Calculated properties

According to r2SCAN, Pd₁₅AgBi₄ (space group P4/mmm) has a bulk resistivity times mean free path along the axis where the product is largest of 60.9 ×10⁻¹⁶ Ω m².

According to r2SCAN, Sr₂BeSi₂O₇ (space group P4̄2₁m) has an ab-plane hole mass of 3.8 m_e and a c-axis hole effective mass of 13 m_e.

According to r2SCAN, olivine-type NaLuSiO₄ has a V/N of 12.6 Å^3/atom.

At the r²SCAN+U level, Na₃Co₅O₁₀ (space group Cm) shows an energy above the convex hull of 18 meV per atom and a theoretical density of 4.65 g/cc.